Simulation summary

[r2SCAN+rVV10] shorted capacitor of wurtzite Al0.67Sc0.33N (0001) on Ti-ended TiN(111) and under W(110), 8 cation planes thick, ordered alloy with zigzag chains of the rarer cation, rock-salt TiN and bcc W strained to fit the film, abrupt single-domain model, polarized toward the top interface, planes counted from the interface that the polarization points away from (remark: not checked against measurements; the bottom electrode is strained by up to 5.6%): cation ⟨q_Bader⟩ in cation layer 1 = 2.14 e, cation ⟨q_Bader⟩ in cation layer 2 = 2.22 e, cation ⟨q_Bader⟩ in cation layer 3 = 2.23 e, cation ⟨q_Bader⟩ in cation layer 4 = 2.22 e, cation ⟨q_Bader⟩ in cation layer 5 = 2.22 e, cation ⟨q_Bader⟩ in cation layer 6 = 2.22 e
[r2SCAN+rVV10] a shorted capacitor of polar (Pca21) Hf0.5Zr0.5O2 (001) between W(110) electrodes, 8 cation planes thick, ordered alloy, bcc W strained to fit the film, single domain, polarization counted from cubic fluorite, with Sn in place of all the outermost cations at its top interface, polarized toward the top interface, planes counted from the interface that the polarization points away from (remark: not checked against measurements; an interface reacted): cation ⟨q_Bader⟩ in cation layer 1 = 2.46 e, cation ⟨q_Bader⟩ in cation layer 2 = 2.67 e, cation ⟨q_Bader⟩ in cation layer 3 = 2.67 e, cation ⟨q_Bader⟩ in cation layer 4 = 2.67 e, cation ⟨q_Bader⟩ in cation layer 5 = 2.67 e, cation ⟨q_Bader⟩ in cation layer 6 = 2.67 e
[r2SCAN+rVV10] short-circuited Pt(111)/Hf₀.₅Zr₀.₅O₂(111)/Pt(111) capacitor with the film in the ferroelectric Pca2_1 phase, 6 cation planes thick, ordered alloy, fcc Pt strained to fit the film, abrupt single-domain model, polarization counted from cubic fluorite, with 1/2 O removed and 1/2 N added for each outermost cation at its top interface, polarized toward the top interface, planes counted from the interface that the polarization points away from (remark: not checked against measurements; an electrode reconstructed): cation ⟨q_Bader⟩ in cation layer 1 = 2.62 e, cation ⟨q_Bader⟩ in cation layer 2 = 2.67 e, cation ⟨q_Bader⟩ in cation layer 3 = 2.67 e, cation ⟨q_Bader⟩ in cation layer 4 = 2.67 e, cation ⟨q_Bader⟩ in cation layer 5 = 2.67 e, cation ⟨q_Bader⟩ in cation layer 6 = 2.53 e
[r2SCAN+rVV10] w-AlN(0001) parallel-plate capacitor (NiAl(110) plates, shorted, V = 0), 8 cation planes thick, CsCl-type NiAl strained to fit the film, abrupt single-domain model, polarized from bottom to top, with one N moved from the film's outermost layer into the electrode at the bottom interface, one per 42 Å², neutral cell, planes counted from the interface that the polarization points away from (remark: not checked against measurements; the electrode is strained by up to 6.0%; an electrode reconstructed): cation ⟨q_Bader⟩ in cation layer 1 = 2.07 e, cation ⟨q_Bader⟩ in cation layer 2 = 2.40 e, cation ⟨q_Bader⟩ in cation layer 3 = 2.40 e, cation ⟨q_Bader⟩ in cation layer 4 = 2.40 e, cation ⟨q_Bader⟩ in cation layer 5 = 2.40 e, cation ⟨q_Bader⟩ in cation layer 6 = 2.40 e
[r2SCAN+rVV10] shorted capacitor of wurtzite Al0.67Sc0.33N (0001) on Pt(111) and under Nb-ended NbN(111), 8 cation planes thick, ordered alloy with zigzag chains of the rarer cation, fcc Pt and rock-salt NbN strained to fit the film, abrupt single-domain model, polarized toward the top interface, planes counted from the interface that the polarization points away from (remark: not checked against measurements; the top electrode is strained by up to 5.0%): cation ⟨q_Bader⟩ in cation layer 1 = 2.23 e, cation ⟨q_Bader⟩ in cation layer 2 = 2.23 e, cation ⟨q_Bader⟩ in cation layer 3 = 2.23 e, cation ⟨q_Bader⟩ in cation layer 4 = 2.23 e, cation ⟨q_Bader⟩ in cation layer 5 = 2.23 e, cation ⟨q_Bader⟩ in cation layer 6 = 2.23 e
[r2SCAN+rVV10] w-ZnO(0001) capacitor (Ag(111) electrodes, shorted, V = 0), single-domain slab with 8 cation planes, fcc silver strained to fit it, atomically abrupt interfaces, plane 1 at the tail end of the polarization vector (remark: not checked against measurements): cation ⟨q_Bader⟩ in cation layer 1 = 1.25 e, cation ⟨q_Bader⟩ in cation layer 2 = 1.27 e, cation ⟨q_Bader⟩ in cation layer 3 = 1.27 e, cation ⟨q_Bader⟩ in cation layer 4 = 1.27 e, cation ⟨q_Bader⟩ in cation layer 5 = 1.27 e, cation ⟨q_Bader⟩ in cation layer 6 = 1.27 e
[r2SCAN+rVV10] TiC/Ga₀.₆₇Sc₀.₃₃N/TiC stack in short circuit ((0001)-oriented wurtzite film, C-terminated (111) electrodes), 8 cation planes, ordered alloy with zigzag minority-cation chains, rock-salt TiC in-plane strained to the film, monodomain, layers counted from the interface that P points away from (remark: not checked against measurements; the electrode is strained by up to 6.3%; an electrode reconstructed; an interface reacted): cation ⟨q_Bader⟩ in cation layer 1 = 1.61 e, cation ⟨q_Bader⟩ in cation layer 2 = 1.69 e, cation ⟨q_Bader⟩ in cation layer 3 = 1.69 e, cation ⟨q_Bader⟩ in cation layer 4 = 1.69 e, cation ⟨q_Bader⟩ in cation layer 5 = 1.70 e, cation ⟨q_Bader⟩ in cation layer 6 = 1.70 e
[r2SCAN+rVV10] short-circuited Rh(111)/Hf₀.₅Zr₀.₅O₂(111)/Rh(111) capacitor with the film in the ferroelectric Pca2_1 phase, 6 cation planes thick, ordered alloy, fcc Rh strained to fit the film, abrupt single-domain model, polarization counted from cubic fluorite, with 1/2 O added and 1/2 H added for each outermost cation at its top interface, polarized toward the top interface, planes counted from the interface that the polarization points away from (remark: not checked against measurements): cation ⟨q_Bader⟩ in cation layer 1 = 2.59 e, cation ⟨q_Bader⟩ in cation layer 2 = 2.67 e, cation ⟨q_Bader⟩ in cation layer 3 = 2.67 e, cation ⟨q_Bader⟩ in cation layer 4 = 2.67 e, cation ⟨q_Bader⟩ in cation layer 5 = 2.67 e, cation ⟨q_Bader⟩ in cation layer 6 = 2.63 e
[r2SCAN+rVV10] a shorted capacitor of tetragonal (P4mm) PbZr0.5Ti0.5O3 (001) between Cr(001) electrodes, 17 cation planes thick, ending in (Zr,Ti)O2, ordered alloy, bcc Cr strained to fit the film, abrupt single-domain model, planes counted from the interface that the polarization points away from (remark: not checked against measurements): cation ⟨q_Bader⟩ in cation layer 1 = 2.32 e, cation ⟨q_Bader⟩ in cation layer 2 = 1.40 e, cation ⟨q_Bader⟩ in cation layer 3 = 2.46 e, cation ⟨q_Bader⟩ in cation layer 4 = 1.40 e, cation ⟨q_Bader⟩ in cation layer 5 = 2.46 e, cation ⟨q_Bader⟩ in cation layer 6 = 1.40 e
[r2SCAN+rVV10] w-Al₀.₆₇Sc₀.₃₃N(0001) capacitor (Mo(110) electrodes, shorted, V = 0), 8 cation planes thick, ordered alloy with zigzag chains of the rarer cation, at +1% biaxial strain, bcc Mo strained to fit the film, abrupt single-domain model, planes counted from the interface that the polarization points away from (remark: not checked against measurements): cation ⟨q_Bader⟩ in cation layer 1 = 2.18 e, cation ⟨q_Bader⟩ in cation layer 2 = 2.23 e, cation ⟨q_Bader⟩ in cation layer 3 = 2.23 e, cation ⟨q_Bader⟩ in cation layer 4 = 2.23 e, cation ⟨q_Bader⟩ in cation layer 5 = 2.23 e, cation ⟨q_Bader⟩ in cation layer 6 = 2.23 e
[r2SCAN+rVV10] polar Pca2_1 ZrO₂(001) slab between the (110) faces of two tungsten electrodes shorted together, 8 cation planes thick, bcc W strained to fit the film, abrupt single-domain model, polarization counted from cubic fluorite, polarized from bottom to top, with one O moved from the film's outermost layer into the electrode at the top interface, one per 80 Å², neutral cell, planes counted from the interface that the polarization points away from (remark: not checked against measurements): cation ⟨q_Bader⟩ in cation layer 1 = 2.46 e, cation ⟨q_Bader⟩ in cation layer 2 = 2.68 e, cation ⟨q_Bader⟩ in cation layer 3 = 2.68 e, cation ⟨q_Bader⟩ in cation layer 4 = 2.68 e, cation ⟨q_Bader⟩ in cation layer 5 = 2.68 e, cation ⟨q_Bader⟩ in cation layer 6 = 2.68 e